{"compound": "RuCa2H6", "space_group": "Fm-3m", "method": "PBEsol+DMFT", "largest paramagnetic-state d-shell local moment at long times [μB]": 0.029, "largest unscreened (instantaneous) d-shell local moment [μB]": 1.194}
{"compound": "NaLaNiWO6", "space_group": "P21/m", "method": "PBEsol+DMFT", "largest paramagnetic-state d-shell local moment at long times [μB]": 1.840, "largest unscreened (instantaneous) d-shell local moment [μB]": 1.891}
{"compound": "Ca3SiO", "space_group": "Imma", "system": "Ti-for-Ca substitution (11-fold site), x_Ti = 16.7%", "method": "PBEsol+DMFT", "largest paramagnetic-state d-shell local moment at long times [μB]": 1.800, "largest unscreened (instantaneous) d-shell local moment [μB]": 2.157}
{"compound": "Fe3Ge", "space_group": "Fm-3m", "system": "Co substituting for Fe (next to 4 Fe and 4 Ge), 1 in 24", "method": "PBEsol+DMFT", "largest paramagnetic-state d-shell local moment at long times [μB]": 2.434, "largest unscreened (instantaneous) d-shell local moment [μB]": 2.667}
{"compound": "rhombohedral lanthanum ferrite", "system": "Ca-for-La substitution, x_Ca = 12.5%", "method": "PBEsol+DMFT", "largest paramagnetic-state d-shell local moment at long times [μB]": 4.533, "largest unscreened (instantaneous) d-shell local moment [μB]": 4.581}
{"compound": "IrNb3", "space_group": "Pm-3n", "method": "PBEsol+DMFT", "largest paramagnetic-state d-shell local moment at long times [μB]": 0.044, "largest unscreened (instantaneous) d-shell local moment [μB]": 1.719}
{"compound": "Fe2Tb2CSi2 (010) surface", "space_group": "C2/m", "system": "5.8 Å slab", "method": "PBEsol+DMFT", "largest paramagnetic-state d-shell local moment at long times [μB]": 0.569, "largest unscreened (instantaneous) d-shell local moment [μB]": 1.808, "mass enhancement factor": 1.419}
{"compound": "Co2Mo2W (110) surface", "space_group": "I4mm", "system": "10.9 Å slab", "method": "PBEsol+DMFT", "largest paramagnetic-state d-shell local moment at long times [μB]": 0.704, "largest unscreened (instantaneous) d-shell local moment [μB]": 1.837, "mass enhancement factor": 1.703}
{"compound": "TaTiP2", "space_group": "Pc", "method": "PBEsol+DMFT", "largest paramagnetic-state d-shell local moment at long times [μB]": 0.154, "largest unscreened (instantaneous) d-shell local moment [μB]": 1.605, "mass enhancement factor": 1.099}
{"compound": "ordered Hf0.5Ti0.5NbO4", "space_group": "C2", "method": "PBEsol+DMFT", "largest paramagnetic-state d-shell local moment at long times [μB]": 0.946, "largest unscreened (instantaneous) d-shell local moment [μB]": 1.378}
{"compound": "Mn2IrAl", "space_group": "F-43m", "system": "(110) surface, 8.3 Å film", "method": "PBEsol+DMFT", "largest paramagnetic-state d-shell local moment at long times [μB]": 3.956, "largest unscreened (instantaneous) d-shell local moment [μB]": 4.048}
{"compound": "1T-TiSe2", "space_group": "P-3m1", "method": "PBEsol+DMFT", "largest paramagnetic-state d-shell local moment at long times [μB]": 0.081, "largest unscreened (instantaneous) d-shell local moment [μB]": 1.470}
{"compound": "PtRh2", "space_group": "I4/mmm", "method": "PBEsol+DMFT", "largest paramagnetic-state d-shell local moment at long times [μB]": 0.173, "largest unscreened (instantaneous) d-shell local moment [μB]": 1.315, "mass enhancement factor": 1.198}
{"compound": "PdIr8", "space_group": "I4/mmm", "method": "PBEsol+DMFT", "largest paramagnetic-state d-shell local moment at long times [μB]": 0.024, "largest unscreened (instantaneous) d-shell local moment [μB]": 0.849, "mass enhancement factor": 1.005}
{"compound": "AlCo2Mo", "space_group": "Fm-3m", "method": "PBEsol+DMFT", "largest paramagnetic-state d-shell local moment at long times [μB]": 0.699, "largest unscreened (instantaneous) d-shell local moment [μB]": 1.777, "mass enhancement factor": 2.161}
{"compound": "Al5CoTaTi3 (110) surface", "space_group": "P4mm", "system": "4.0 Å slab", "method": "PBEsol+DMFT", "largest paramagnetic-state d-shell local moment at long times [μB]": 0.692, "largest unscreened (instantaneous) d-shell local moment [μB]": 1.750, "mass enhancement factor": 1.760}
{"compound": "1T-titanium disulfide", "system": "Sb-for-Ti substitution, 1 of 9 replaced", "method": "PBEsol+DMFT", "largest paramagnetic-state d-shell local moment at long times [μB]": 0.042, "largest unscreened (instantaneous) d-shell local moment [μB]": 1.410}
{"compound": "Co6Ti5Sc", "space_group": "C2/m", "method": "PBEsol+DMFT", "largest paramagnetic-state d-shell local moment at long times [μB]": 0.449, "largest unscreened (instantaneous) d-shell local moment [μB]": 1.624}
{"compound": "Fe8Al", "space_group": "I4/mmm", "system": "neutral Al-on-Fe antisite (next to 2 Al and 12 Fe), 27-atom cell", "method": "PBEsol+DMFT", "largest paramagnetic-state d-shell local moment at long times [μB]": 2.125, "largest unscreened (instantaneous) d-shell local moment [μB]": 2.510}
{"compound": "NiBaO2", "space_group": "P3121", "method": "PBEsol+DMFT", "largest paramagnetic-state d-shell local moment at long times [μB]": 1.873, "largest unscreened (instantaneous) d-shell local moment [μB]": 1.911}
{"compound": "Al2RhIrFe2Ti2", "space_group": "P-4m2", "method": "PBEsol+DMFT", "largest paramagnetic-state d-shell local moment at long times [μB]": 0.078, "largest unscreened (instantaneous) d-shell local moment [μB]": 1.644}
{"compound": "In8FeY2", "space_group": "Cmmm", "system": "Hg-for-In substitution (site 2 of 3), 1 of 24 replaced", "method": "PBEsol+DMFT", "largest paramagnetic-state d-shell local moment at long times [μB]": 1.124, "largest unscreened (instantaneous) d-shell local moment [μB]": 2.017}
{"compound": "Ga2CoHf6", "space_group": "P-62m", "system": "Mo-for-Hf substitution (13-fold site), x_Mo = 5.56%", "method": "PBEsol+DMFT", "largest paramagnetic-state d-shell local moment at long times [μB]": 0.204, "largest unscreened (instantaneous) d-shell local moment [μB]": 1.840}
{"compound": "Mn4VHf", "space_group": "F-43m", "system": "neutral vanadium vacancy, 24-site supercell", "method": "PBEsol+DMFT", "largest paramagnetic-state d-shell local moment at long times [μB]": 1.228, "largest unscreened (instantaneous) d-shell local moment [μB]": 2.396}
{"compound": "vanadium monosulfide", "space_group": "P-6m2", "system": "neutral vanadium vacancy, 36-site supercell", "method": "PBEsol+DMFT", "largest paramagnetic-state d-shell local moment at long times [μB]": 0.343, "largest unscreened (instantaneous) d-shell local moment [μB]": 1.919}
{"compound": "Ni7Cr", "space_group": "Fm-3m", "method": "PBEsol+DMFT", "largest paramagnetic-state d-shell local moment at long times [μB]": 2.775, "largest unscreened (instantaneous) d-shell local moment [μB]": 3.246}
{"compound": "AlCr", "system": "film, in (110) orientation,, ≈11-Å-thick layer", "method": "PBEsol+DMFT", "largest paramagnetic-state d-shell local moment at long times [μB]": 3.021, "largest unscreened (instantaneous) d-shell local moment [μB]": 3.408}
{"compound": "RuCo6", "space_group": "R-3m", "method": "PBEsol+DMFT", "largest paramagnetic-state d-shell local moment at long times [μB]": 0.732, "largest unscreened (instantaneous) d-shell local moment [μB]": 1.612}
{"compound": "FeNi3", "space_group": "R-3m", "method": "PBEsol+DMFT", "largest paramagnetic-state d-shell local moment at long times [μB]": 1.869, "largest unscreened (instantaneous) d-shell local moment [μB]": 2.409}
{"compound": "Mn2FePtNi2", "space_group": "P4mm", "system": "(110) surface, 3.8 Å film", "method": "PBEsol+DMFT", "largest paramagnetic-state d-shell local moment at long times [μB]": 4.098, "largest unscreened (instantaneous) d-shell local moment [μB]": 4.167}
{"compound": "WCoGe", "space_group": "P-62m", "method": "PBEsol+DMFT", "largest paramagnetic-state d-shell local moment at long times [μB]": 0.315, "largest unscreened (instantaneous) d-shell local moment [μB]": 1.433, "mass enhancement factor": 1.315}
{"compound": "MnGaGe", "space_group": "P4/nmm", "system": "Fe substituting for Mn, 1 in 8", "method": "PBEsol+DMFT", "largest paramagnetic-state d-shell local moment at long times [μB]": 2.486, "largest unscreened (instantaneous) d-shell local moment [μB]": 2.942}